First-principles data

r2SCAN+rVV10 predicts that C32H20N4 (space group P-1, No. 2) has an average net Bader charge per C atom of 0.12 e, an average net Bader charge per H atom of 0.07 e and an average net Bader charge per N atom of -1.32 e. r²SCAN gives NbRh (space group P4/mmm) an average net Bader charge per Nb atom of 1.03 e and an average net Bader charge per Rh atom of -1.03 e. r²SCAN predicts that Al2Pd5Ni (space group Pbam, No. 55) has an average net Bader charge per Ni atom of 0.19 e, an average net Bader charge per Pd atom of -0.77 e and an average net Bader charge per Al atom of 1.84 e. r2SCAN+rVV10 gives ordered FrI0.2Br0.8 (space group Immm, No. 71) an average net Bader charge per Fr atom of 0.84 e, an average net Bader charge per I atom of -0.81 e and an average net Bader charge per Br atom of -0.85 e. r²SCAN predicts that GaRuFe2 (space group F-43m, No. 216) has an average net Bader charge per Fe atom of 0.26 e, an average net Bader charge per Ru atom of -0.75 e and an average net Bader charge per Ga atom of 0.22 e. r2SCAN+U predicts that PuCs2Cl5 (space group Pnma, No. 62) has an average net Bader charge per Cs atom of 0.89 e, an average net Bader charge per Pu atom of 2.04 e and an average net Bader charge per Cl atom of -0.76 e. r²SCAN predicts that RhIrGa2 (space group P4/mmm) has an average net Bader charge per Rh atom of -0.64 e, an average net Bader charge per Ir atom of -0.91 e and an average net Bader charge per Ga atom of 0.77 e. r²SCAN gives CaNa4Cl6 (space group Cmcm, No. 63) an average net Bader charge per Na atom of 0.88 e, an average net Bader charge per Ca atom of 1.63 e and an average net Bader charge per Cl atom of -0.86 e. r2SCAN+U predicts that Tl4CaMn3F12 (space group Im-3m) has an average net Bader charge per Tl atom of 0.88 e, an average net Bader charge per Ca atom of 1.66 e, an average net Bader charge per Mn atom of 1.65 e and an average net Bader charge per F atom of -0.84 e. r²SCAN predicts that RuTi3Bi6O18 (space group P1, No. 1) has an average net Bader charge per Bi atom of 2.01 e, an average net Bader charge per Ti atom of 2.30 e, an average net Bader charge per Ru atom of 2.23 e and an average net Bader charge per O atom of -1.18 e. r2SCAN+rVV10 predicts that AlY4Se2 (space group Cmcm, No. 63) has an average net Bader charge per Y atom of 1.40 e, an average net Bader charge per Al atom of -2.20 e and an average net Bader charge per Se atom of -1.71 e. r²SCAN gives Pd5Ag2Bi2 (space group C2/m) an average net Bader charge per Pd atom of -0.22 e, an average net Bader charge per Ag atom of 0.07 e and an average net Bader charge per Bi atom of 0.48 e.